## body-centered tetragonal In(101) on a cubic CrN(100) substrate
r²SCAN+rVV10 results
remark: this method failed a lab check: work of separation
work of separation: 1.19 J m⁻²

## Fm-3m NaH(100) on P-421m BaS3(100), fit 2
r²SCAN+rVV10 results
work of separation: 0.284 J m⁻²
shortest distance across the interface: 2.73 Å
interfacial dipole energy: -1.13 eV

## zinc-blende BeTe(111)B on an α-BaCu₂S₂(101) substrate
r²SCAN+rVV10 results
work of separation: 1.08 J m⁻²
shortest distance across the interface: 2.00 Å
interfacial dipole energy: 0.471 eV

## trigonal TiSe₂(0001) on a L12 NbIr₃(111) substrate
r²SCAN+rVV10 results
work of separation: 1.66 J m⁻²
shortest distance across the interface: 2.45 Å
contact potential difference Φ(TiSe₂) − Φ(NbIr₃): 0.226 eV

## Pna21 ZnSiN2(100) on Pm-3m Ca3SnO(100)
r²SCAN+rVV10 results
work of separation: 1.63 J m⁻²
shortest distance across the interface: 1.66 Å
interfacial dipole energy: 1.84 eV

## tetragonal Si₃Ge(110) [diamond structure (100)] on a cubic SrN₂O₆(100) substrate
r²SCAN+rVV10 results
work of separation: 0.831 J m⁻²
shortest distance across the interface: 1.56 Å
interfacial dipole energy: -0.0704 eV

## film of Cu₃Au(111) on VN(001)
r²SCAN+rVV10 results
work of separation: 1.62 J m⁻²
work of adhesion (limited to the metal's work of cohesion): 1.62 J m⁻²
θc: 90.4 deg
interface spacing: 2.21 Å

## hexagonal SrIn₂P₂(10-12) on a cubic KMgF₃(100) substrate
r²SCAN+rVV10 results
work of separation: 0.674 J m⁻²
shortest distance across the interface: 2.50 Å
interfacial dipole energy: 2.15 eV

## Cmcm SnSe(010) on P21/c Ag2SiS3(001)
r²SCAN+rVV10 results
work of separation: 0.444 J m⁻²
shortest distance across the interface: 2.84 Å
interfacial dipole energy: -0.448 eV

## rhombohedral Ni₃S₂(10-11) on a hexagonal Ru(10-10) substrate
r²SCAN+rVV10 results
work of separation: 3.04 J m⁻²
shortest distance across the interface: 2.32 Å
contact potential difference Φ(Ni₃S₂) − Φ(Ru): -0.108 eV

## orthorhombic MoO₃(100) on a tetragonal AlGaAs₂(100) [zincblende (110)] substrate
r²SCAN+rVV10 results
work of separation: 0.818 J m⁻²
shortest distance across the interface: 1.79 Å
interfacial dipole energy: 1.17 eV

## body-centered tetragonal In(101) on a L12 Ni₃Si(111) substrate
r²SCAN+rVV10 results
work of separation: 2.36 J m⁻²
shortest distance across the interface: 2.48 Å
contact potential difference Φ(In) − Φ(Ni₃Si): -1.17 eV